formula  symmetry  system  theory  remark  result
cassiterite (tin dioxide)  -  point defect Rh(Sn), charge 0, spin 1/2, about D2h symmetry, nucleus: Sn with 6 O at 2.06 to 2.07 Å, 4.76 Å from the atom with the most spin, mean of 4 alike  DD-PBE0 on HSE06 geometries  -  net unpaired spin inside the atomic Voronoi polyhedron 0.000 electrons
silicon  -  (Ge(Si) + Au(Si)) complex, charge 0, spin 3/2, about C3v symmetry, nucleus: Au with 3 Si at 2.42 Å and 1 Ge at 2.52 Å, part of the defect and with the most spin  DD-PBE0 on HSE06 geometries  the ground state is unsure  net unpaired spin inside the atomic Voronoi polyhedron 0.500 electrons
4H-SiC  P63mc  F on C's site next to P on C's site, 4H polytype, charge +1, spin 1/2, on the quasi-cubic site of C and the quasi-cubic site of C, about C1 symmetry, nucleus: C with 4 Si at 1.86 to 1.90 Å, 1.86 Å from the atom with the most spin  r2SCAN on HSE06 geometries  -  net unpaired spin inside the atomic Voronoi polyhedron 0.060 electrons
β-gallium(III) oxide  C2/m  (O(i) + Hf(Ga)) complex, charge 0, spin 1/2, on the Ga site with 6 O at a mean 2.00 Å, about C1 symmetry, nucleus: Hf with 7 O at 2.04 to 2.22 Å, part of the defect, 2.08 Å from the atom with the most spin  DD-PBE0 on HSE06 geometries  this charge is never the stable one  net unpaired spin inside the atomic Voronoi polyhedron -0.013 electrons
hexagonal La2O3  P-3m1  Hf on La's site next to a vacancy of O, charge 0, spin 1/2, on the O site with 4 La at a mean 2.39 Å, about Cs symmetry, nucleus: La with 7 O at 2.36 to 2.70 Å, 3.76 Å from the atom with the most spin  PBEsol on HSE06 geometries  this charge is never the stable one  net unpaired spin inside the atomic Voronoi polyhedron 0.020 electrons
carbon  Fd-3m  point defect Co(C), charge -2, spin 3/2, about Td symmetry, nucleus: Co with 4 C at 1.78 Å, part of the defect and with the most spin  DD-PBE0 on HSE06 geometries  -  net unpaired spin inside the atomic Voronoi polyhedron 1.914 electrons
aluminum nitride  -  point defect Os(Al), charge -1, spin 1, about C3v symmetry, nucleus: Os with 4 N at 2.11 to 2.17 Å, part of the defect and with the most spin  PBEsol on HSE06 geometries  -  net unpaired spin inside the atomic Voronoi polyhedron 1.190 electrons
monoclinic hafnia  P21/c  (Ti(Hf) + F(O)) complex, charge 0, spin 1/2, on the O site with 3 Hf at a mean 2.08 Å, about C1 symmetry, nucleus: Ti with 6 O at 2.00 to 2.32 Å and 1 F at 2.21 Å, part of the defect and with the most spin  DD-PBE0 on HSE06 geometries  -  net unpaired spin inside the atomic Voronoi polyhedron 0.909 electrons
monoclinic zirconium dioxide  -  (H(i) + Y(Zr)) complex, charge -1, spin 1/2, about C1 symmetry, nucleus: Zr with 7 O at 2.05 to 2.29 Å, 5.7 Å from the atom with the most spin  DFT-HSE06  this charge is never the stable one  net unpaired spin inside the atomic Voronoi polyhedron 0.007 electrons; Ns↑ − Ns↓ in the atom's PAW sphere 0.002 electrons; Nd↑ − Nd↓ in the atom's PAW sphere 0.005 electrons
beta-silicon nitride  -  point defect Ir(Si), charge -2, spin 1/2, about C1 symmetry, nucleus: Si with 4 N at 1.64 to 1.76 Å, 3.12 Å from the atom with the most spin  DFT-HSE06  the ground state is unsure  net unpaired spin inside the atomic Voronoi polyhedron 0.010 electrons; Ns↑ − Ns↓ in the atom's PAW sphere -0.001 electrons; p-projected spin magnetization within the atom's PAW sphere 0.002 electrons; Nd↑ − Nd↓ in the atom's PAW sphere 0.005 electrons
cubic Y2O3  Ia-3  F on O's site next to a vacancy of O, charge 0, spin 1/2, about C1 symmetry, nucleus: Y with 6 O at 2.26 to 2.34 Å, 3.75 Å from the atom with the most spin  PBEsol on HSE06 geometries  -  net unpaired spin inside the atomic Voronoi polyhedron 0.082 electrons
zinc-blende GaP  F-43m  Ti on Ga's site, charge 0, spin 1/2, about D2 symmetry, nucleus: Ga with 4 P at 2.36 to 2.37 Å, 3.88 Å from the atom with the most spin, mean of 4 alike  PBEsol on HSE06 geometries  another electronic state than HSE06's  net unpaired spin inside the atomic Voronoi polyhedron 0.010 electrons
HZO  Pc  (Y(Zr) + F(O)) complex, polar orthorhombic phase, Hf and Zr in alternate (001) planes, charge +1, spin 1/2, on the O site with 1 Hf and 2 Zr at a mean 2.11 Å, about C1 symmetry, nucleus: Y with 1 F at 2.20 Å and 6 O at 2.20 to 2.37 Å, part of the defect, 2.37 Å from the atom with the most spin  PBEsol on HSE06 geometries  a lower, rearranged state exists  net unpaired spin inside the atomic Voronoi polyhedron -0.002 electrons
hafnium silicate  I41/amd  (P(Si) + Al(Si)) complex, charge -1, spin 1/2, about C1 symmetry, nucleus: Si with 4 O at 1.62 to 1.63 Å, 5.5 Å from the atom with the most spin  DFT-HSE06  this charge is never the stable one  net unpaired spin inside the atomic Voronoi polyhedron 0.001 electrons
theta-aluminum oxide  C2/m  point defect Hf(Al), charge 0, spin 1/2, on the Al site with 6 O at a mean 1.93 Å, about Cs symmetry, nucleus: Hf with 6 O at 2.04 to 2.25 Å, part of the defect and with the most spin  DD-PBE0 on HSE06 geometries  -  net unpaired spin inside the atomic Voronoi polyhedron 0.444 electrons
germanium  -  point defect Zn(i), at the measured lattice, charge +1, spin 1/2, about Td symmetry, nucleus: Ge with 4 Ge at 2.44 to 2.45 Å, 8.5 Å from the atom with the most spin, mean of 12 alike  DFT-HSE06  probably depends on the cell's size  net unpaired spin inside the atomic Voronoi polyhedron 0.003 electrons
tetragonal STO  I4/mcm  point defect Os(Ti), charge +2, spin 1, about C1 symmetry, nucleus: Os with 6 O at 1.87 to 1.96 Å, part of the defect and with the most spin  DD-PBE0 on HSE06 geometries  some of the distortion may be the host's own  net unpaired spin inside the atomic Voronoi polyhedron 1.206 electrons
wurtzite GaN  P63mc  Mn on Ga's site next to S on N's site, charge +1, spin 2, about Cs symmetry, nucleus: Ga with 4 N at 1.94 to 1.98 Å, 3.13 Å from the atom with the most spin, mean of 2 alike  DD-PBE0 on HSE06 geometries  -  net unpaired spin inside the atomic Voronoi polyhedron 0.004 electrons